Calculated properties

| Formula | Symmetry | Method | Result | measured |
|---|---|---|---|---|
| CeThN2 | R-3m | r2SCAN+rVV10 | mass density 9.86 g/cm³; E_hull (compound itself excluded from the hull) 2 meV/atom; crystal binding energy relative to isolated atoms 6.86 eV per atom; D(EF) 0.58 per eV per atom | - |
| ScZr2Sn | P4/mmm | DFT-r2SCAN | mass density 6.43 g/cm³; E_hull (compound itself excluded from the hull) 72 meV/atom; crystal binding energy relative to isolated atoms 5.07 eV per atom; D(EF) 1.16 per eV per atom | - |
| brannerite-type ThTi2O6 | - | DFT-r2SCAN | mass density 6.06 g/cm³; E_hull (compound itself excluded from the hull) 0 meV/atom; crystal binding energy relative to isolated atoms 7.21 eV per atom | density = 6 g/cm³ (β, brannerite, single crystal, directly measured) |
| Y3Cu2Ga | P-3m1 | r2SCAN+rVV10 | mass density 6.03 g/cm³; E_hull (compound itself excluded from the hull) 39 meV/atom; crystal binding energy relative to isolated atoms 4.43 eV per atom; D(EF) 0.54 per eV per atom | - |